DFT results

trigonal Hf3VGa2N2 [P3m1] was studied in DFT (r2SCAN), where its intraband plasma frequency equals 3.00 eV, its root-mean-square Fermi velocity equals 4.24 ×10⁵ m/s, its interconnect figure of merit ρλ equals 28.0 ×10⁻¹⁶ Ω m², its minimum plasma frequency equals 0.69 eV, its ħω_p (max) equals 3.64 eV and its ρλ along the most favorable axis equals 19.5 ×10⁻¹⁶ Ω m².
B-type promethium sesquioxide was studied in DFT (r2SCAN) (remark: 4f levels left out), where its ΔE_hull equals 11 meV atom⁻¹ and its mass density equals 7.31 g/cc. As measured, Pm2O3 (C2/m) has a density of 7.48 g/cm³ (B-form (monoclinic)).
elpasolite caesium sodium bismuth chloride was studied in r²SCAN+rVV10, where its stiffness coefficient c11 equals 50.2 GPa, its stiffness coefficient c12 equals 10.3 GPa and its stiffness coefficient c44 equals 9.6 GPa.
Within r²SCAN+rVV10, the Mössbauer hyperfine parameters of 119Sn in hexagonal RbSnP [P63mc] is found to have an isomer shift (IS) at the Sn site relative to CaSnO3 or SnO2 of 2.30 mm/s, a Sn quadrupole splitting of 1.45 mm/s, a Sn-site Vzz of -17.5 ×10²¹ V/m² and an EFG asymmetry parameter η at the Sn site of 0.00.
cubic Cs3SbO3 [P213] was studied in r²SCAN+rVV10 shifted to the HSE06 gap, where its refractive index extrapolated to infinite wavelength equals 1.84, its electronic dielectric constant equals 3.40, its refractive index n (λ = 589 nm) equals 1.90, its V-number equals 21, its optical absorption edge at 1 μm⁻¹ (direct transitions only) equals 4.29 eV and its calculated E_onset − Eg equals 0.04 eV.
Within r²SCAN+rVV10, tetragonal Rb4RhTeCl12 [P4/mmm] is found to have a density of states at the Fermi level with spin-orbit coupling of 0.44 per eV per atom.
sodalite-type Li4Al3Ge3O12Br was studied in r²SCAN shifted to the HSE06 gap, where its refractive index extrapolated to infinite wavelength equals 1.60, its electronic dielectric constant equals 2.55, its refractive index n (λ = 589 nm) equals 1.61, its V-number equals 51, its optical absorption edge at 1 μm⁻¹ (direct transitions only) equals 5.34 eV and its calculated E_onset − Eg equals 0.04 eV.
monoclinic cobalt phosphoselenide [P21/c] was studied in r²SCAN + spin-orbit coupling, where its spin splitting ΔEVB equals 0.00 meV, its spin-splitting parameter α of the valence band equals 0.00 eV Å, its conduction-electron spin splitting equals 0.00 meV and its CB spin-splitting coefficient α equals 0.00 eV Å.
Within r²SCAN+rVV10, Ba3SrIr [Cc] is found to have a magnetization of 0.012 T and a DOS spin polarization at EF of 1 %.
Within DFT (r2SCAN), SrZnAl [Pnma] is found to have an ε2^inter(3 eV) of 13 and an ε2^inter(5 eV) of 3.9.
Within DFT (r2SCAN), monoclinic Ti3InN [C2/m] is found to have an ε2^inter(0.5 eV) of 51, an ε2^inter(0.75 eV) of 44, an ε2^inter(1 eV) of 34, an ε2^inter(1.25 eV) of 29, an ε2^inter(1.5 eV) of 25 and an ε2^inter(2 eV) of 21.
Within DFT (r2SCAN), orthorhombic Ca5Rh2Ag2 [Cmce] is found to have a real dielectric function ε1(633 nm) of -3.9 and an ε″(633 nm) of 15.
orthorhombic CuGaRhO4 [Imma] was studied in DFT (r2SCAN), where its formation enthalpy equals -1.3 eV per atom.
tetragonal HfZrSb [P4/nmm] was studied in DFT (r2SCAN), where its avg. Bader vol. (Hf) equals 18.1 Å³, its avg. Bader vol. (Zr) equals 17.9 Å³ and its avg. Bader vol. (Sb) equals 30.9 Å³.
Within hybrid DFT (HSE06), trigonal Pd2TeSe6 [P-31m] is found to have a calculated band gap with SOC of 0.00 eV.
Within DFT (r2SCAN), tetragonal Hf4ZnGa11 [P4mm] is found to have an ε2^inter(3 eV) of 24 and an ε2^inter(5 eV) of 11.